DFT results

Task: estimate the r2SCAN result for Mg2Cd4S4TeSe [Cm].
Answer: mean distance from Cd to its 4 nearest neighbours 2.607 Å

Q: What does r2SCAN give for orthorhombic Ca4Pt4AlCd [Pmmn, orthorhombic] (superlattice with 2/2 periodicity)?
A: The mean distance from Cd to its 4 nearest neighbours is 2.736 Å.